TaSi2P4 [P63/mmc] by r2SCAN+D4 -> total magnetic moment per atom 0.00 μB/atom
As2Te3 (diarsenic tritelluride) [P2_1/c], temperature: 300, bands: hse06, doping: 19 by Boltzmann transport with scattering in proportion to the density of states (r2SCAN's bands fitted to HSE06's, with spin-orbit coupling) -> thermoelectric power for 10¹⁹ electrons/cm³ at room temperature in the DOS scattering model -298 μV K⁻¹, thermopower at room temperature for 10¹⁹ cm⁻³ hole doping with a scattering rate proportional to the density of states 292 μV K⁻¹
Cu12Si3S8 [Fm-3m], element: Si by an NMR calculation (GIPAW in PBEsol) -> largest silicon-29 shielding tensor span (σ33 − σ11) 0 ppm
TlPbF3 [Pm-3m] by HSE06 -> assured HSE06 hole DOS effective mass 0.33 m₀, n-type Fermi surface complexity factor Nv*K* from HSE06 2.8, HSE06 electron effective mass along the lightest direction 0.92 m₀, maximum eigenvalue of the electron effective mass tensor at the HSE06 level 0.92 m₀, smallest HSE06 direct gap between the first and second conduction bands near the band edge 0.41 eV, assured Nv*K* for electrons (HSE06) 2.8
tetrataenite (FeNi) by r2SCAN -> elastic shear modulus 83 GPa, modulus of elasticity 219 GPa
Mg5ZnSn6Sb12 [I-4] by r2SCAN -> formation energy -0.20 eV atom⁻¹
InO (indium(II) oxide) [P6_3/mmc], (11-20) surface by r2SCAN -> surface formation energy 0.74 J/m^2
Eu2Ag6Zn3In8 [R-3m] by r2SCAN, Reuss's bound at 300 K -> bulk modulus (Reuss bound) at room temperature calculated with r²SCAN 59.5 GPa
brannerite-type manganese(II) metavanadate [C2/m] by r2SCAN+U -> compression modulus 80 GPa
Ta2NbVIr4Ge4 [I-42m] by r2SCAN with the gap of HSE06, with independent particles -> optical constant k of the film at 365 nm 2.38, optical constant n of the film at a wavelength of 365 nm 4.11
Al2SiO5 [Cmc21] by r2SCAN -> total magnetic moment per atom 0.00 μB/atom
ordered Ga0.5Al1.5O3 [P-1] by r2SCAN -> elastic shear modulus 104 GPa, modulus of elasticity 266 GPa
TbBiV2W2O12 [Pc] by r2SCAN+U (remark: 4f moments left out) -> maximum magnetic moment on an individual atom 1.49 Bohr magnetons, magnetic energy difference ΔE = E_other − EFM (lowest-energy other order) 3 meV per magnetic atom
LuCoGe [P-62m] by r2SCAN -> formation energy -0.62 eV atom⁻¹
YSc2Au6(310) surface [Immm] by r2SCAN -> electron work function 4.04 eV
Ti4Be5Si3 [P2] by r2SCAN -> calculated density 3.79 g/cc, ΔE vs. competing phases 30 meV per atom, cohesive energy 4.82 eV atom⁻¹, DOS at EF 0.41 per eV per atom